Computed values

L10 PtV, (110) surface, 13.2 Å thin film by LDA (VWN) (remark: doubtful: it includes the strain energy of another functional's geometry) => surface energy 3.2 J m⁻²
KRhSe2 [R3m], (11-20) surface, 9.6 Å film by WC (remark: doubtful: it includes the strain energy of another functional's geometry) => surface energy 0.8 J m⁻²
ordered Mg0.75Zn0.25O [Imm2, orthorhombic], (100) surface, 3.5 Å thin film by mBEEF (remark: doubtful: it includes the strain energy of another functional's geometry) => surface energy 1.2 J m⁻²
AuKC2 [P4/mmm, tetragonal], (110) surface, 14.9 Å thin film by rVV10 (remark: doubtful: it includes the strain energy of another functional's geometry) => surface energy 0.3 J m⁻²
Ga2Ni2Ca [P4/nmm, tetragonal], (100) surface, 6.2 Å thin film by DFT (r2SCAN) => surface energy 1.2 J m⁻²
GaIn2PSb2 [P3m1, trigonal], (11-20) surface, 8.7 Å thin film by DFT (r2SCAN) => surface energy 0.5 J m⁻²
In2Ba3Ge4 [C2/m, monoclinic], (110) surface, 8.4 Å thin film by hybrid DFT (HSE06) (remark: doubtful: it includes the strain energy of another functional's geometry) => surface energy 0.6 J m⁻²
BaMgS2 [Pnma], (100) surface, 10.7 Å film by r²SCAN+SOC (remark: doubtful: it includes the strain energy of another functional's geometry) => surface energy 0.6 J m⁻²